First-principles data

Rh (space group Fm-3m), I trapped at a vacancy, I next to 12 Rh, including the vacancy's formation, I taken from HI with release of H2 by r²SCAN (remark: not checked against measurements) => solution energy (without zero-point energy) 2.52 eV, solution energy (with zero-point energy) 2.54 eV
anatase (titanium(IV) oxide), titanium-site tantalum by r2SCAN with HSE06 band edges (remark: a further charge may be stable; this method missed its lab check) => highest stable charge 1 e, lowest stable charge 0.00 e
CCH2CH2C on O-precovered Ir(111) (5.8 O/nm²), slab cell with a surface area of 1.03 nm² by rev-vdW-DF2 (remark: this method missed its lab check on clean surfaces) => formation energy (against CH4(g) and H2(g)) 3.42 eV, change in adsorption energy from the clean surface (positive if weaker) 0.80 eV
gas-phase DEA channel NiBr(NH2) + e⁻ → NiBr⁻ + NH2 by ωB97M-V//ωB97X-D3(BJ) (remark: not checked against measurements; a ground state's spin is unsure) => thermochemical threshold energy at 0 K 1.59 eV
Zr(NMe2)4 adsorbed on amorphous SiO2 with 4.1 Si-CH3 per nm², undissociated, 0.69 molecules/nm² by r2SCAN+rVV10 (remark: one small patch, and a learned potential made the glass) => shortest nonbonded distance from adsorbate Zr to surface H 3.25 Å, largest change in Zr-N bond length on adsorption -0.017 Å
gas-phase reaction BF3 → BF2 + F by r2SCAN-D4//PBE0-D3(BJ) (remark: not checked against measurements) => bond dissociation enthalpy at 298 K 692.6 kJ/mol
polar orthorhombic (Pca21) Hf0.5Zr0.5O2 with Yb on 12.5% of the cation sites and compensating vacancies on 3.12% of the O sites, stress-free, one quasi-random Hf14Zr14Yb4O62 cell, uniform polarization reversal through the tetragonal structure by HSE06 on r2SCAN+rVV10 geometries (remark: not checked against measurements; the reversed state isn't stable) => barrier to reach the tetragonal phase 22.0 meV per formula unit
gas-phase reaction ZrBr3 → ZrBr2 + Br by ωB97M-V//PBE0-D3(BJ) (remark: not checked against measurements; a ground state's spin is unsure) => reaction enthalpy at 298 K 433.0 kJ/mol
monoclinic (P21/c) Hf0.5Zr0.5O2 with Bi on 12.5% of the cation sites and compensating vacancies on 3.12% of the O sites, stress-free, one quasi-random Hf14Zr14Bi4O62 cell by r2SCAN+rVV10 (remark: not checked against measurements) => Hill bulk modulus 175 GPa, Hill shear modulus 79 GPa
corundum (aluminum(III) oxide), aluminum-site arsenic, net charge +2 e by r²SCAN => distance from As to O (the 3 nearest O) 1.80 Å, stretching force constant between As and O (the 3 nearest O) 11.8 eV/Å², distance from As to O (the 4th to 6th nearest O) 1.89 Å, stretching force constant between As and O (the 4th to 6th nearest O) 5.3 eV/Å²
boron-doped wurtzite AlN (16.7% of cation sites), (0001) film, ε_xx = ε_yy = -1%, single SQS cell (Al40B8N48), lowest unconstrained switching pathway found, 48 f.u. switched by GGA-PBEsol (remark: not checked against measurements) => switching barrier 82.2 meV per formula unit
amorphous HfO2 sandwiched between Ti3AlC(001) electrodes, model's 39 Ti atoms bonded to four Al and two C in the electrode in a stack by PBEsol on r2SCAN geometries (remark: atoms' shifts narrowly missed their lab check; one small model of the interface; the stack's own moments are left out) => mean initial-state Ti 2p binding-energy shift (relative to the mean line inside the electrode) 0.04 eV, lowest initial-state Ti 2p binding-energy shift (relative to the mean line inside the electrode) -0.11 eV, highest initial-state Ti 2p binding-energy shift (relative to the mean line inside the electrode) 0.19 eV